compound & space group & case & method & remark & result \\
\hline
ZnInGaO4 & R3m & Mn on Zn's site, ordered model, charge +1, 4 unpaired electrons, no free-carrier scattering, 1e20 defects/cm³, averaged over directions & HSE06 (partly with r2SCAN force constants) + T-matrix and Boltzmann transport & the same calculation in r2SCAN missed its lab check on dopants that give free carriers; the defect's scattering is probably a little low; leaves out scattering by the defect's spin or reorientation; the real, disordered material conducts heat much less well & phonon thermal conductivity at 300 K with defect-induced force-constant changes but no mass difference 22.2 W m-1 K-1 \\
4H-SiC & P63mc & W on C's site, 4H polytype, hexagonal (h) C site, charge +3, 1 unpaired electron, W relaxed off the site, like an interstitial beside a vacancy, no free-carrier scattering, averaged over directions & r2SCAN + T-matrix and Boltzmann transport & this method missed its lab check on dopants that give free carriers; the defect's scattering is probably a little low; leaves out scattering by the defect's spin or reorientation & κph (T = 300 K, n_def = 1 × 10¹⁷ cm⁻³) 420 W m-1 K-1; kL (300 K, defect conc. 1e18 cm⁻³) 370 W m-1 K-1; lattice thermal conductivity (LTC) with 1 × 10^19 defects/cm^3 at T = 300 K 230 W m-1 K-1; phonon thermal conductivity at 300 K and a defect density of 1 × 10²⁰ cm⁻³ 85.7 W m-1 K-1 \\